PdAu [R-3m] was studied in rev-vdW-DF2, where its mean Fermi velocity equals 4.981 10⁵ m/s. Within rSCAN, NbMo$_{2}$ [P$\bar{3}$m1, No. 164] (+1.2% biaxial strain in the (0001) plane) (remark: doubtful) is found to have a mean Fermi velocity of 7.557 10⁵ m/s. Within GGA-PBEsol, In$_{2}$Cu [P4/mmm, No. 123] (at 20 GPa) (remark: doubtful) is found to have a mean Fermi velocity of 11.55 10⁵ m/s. Within GGA-PBE, FeCoAgPb [F$\bar{4}$3m, No. 216] (at 12 GPa) is found to have a mean Fermi velocity of 3.896 10⁵ m/s and a largest spin moment on one atom of 2.833 μB. Pt$_{2}$ZnAg [P4/mmm, No. 123] was studied in GGA-PBEsol (remark: doubtful), where its mean Fermi velocity equals 5.260 10⁵ m/s. bcc Au was studied in RPBE, where its mean Fermi velocity equals 13.62 10⁵ m/s, its elastic constant C11 equals 112.6 GPa, its elastic constant C12 equals 121.6 GPa and its elastic constant C44 equals 47.12 GPa. Within AM05, CaAl$_{2}$ [I4/mmm, No. 139] (on the lattice of CaCd2) is found to have a mean Fermi velocity of 8.475 10⁵ m/s. Bi [P4/nmm, No. 129] was studied in GGA-PBEsol (remark: doubtful), where its mean Fermi velocity equals 13.40 10⁵ m/s. NiAs-type AlAs [P6$_{3}$/mmc, No. 194] (at 4 GPa) was studied in GGA-PBEsol (remark: doubtful), where its mean Fermi velocity equals 6.661 10⁵ m/s. Within GGA-PBEsol, Mg$_{2}$PdZn [P4/mmm, No. 123] (+0.5% uniaxial strain along [001]) (remark: doubtful) is found to have a mean Fermi velocity of 9.539 10⁵ m/s. AuCu3-type YSn$_{3}$ [Pm$\bar{3}$m, No. 221] was studied in GGA-PBEsol, where its mean Fermi velocity equals 7.230 10⁵ m/s, its shear modulus (Hill average) equals 21.62 GPa, its Young's modulus (Hill average) equals 58.46 GPa, its elastic constant C11 equals 81.19 GPa, its elastic constant C12 equals 58.35 GPa and its elastic constant C44 equals 33.09 GPa. ordered W$_{0.5}$Mo$_{0.5}$N [P3m1, No. 156] was studied in GGA-PBE (remark: doubtful), where its mean Fermi velocity equals 3.112 10⁵ m/s.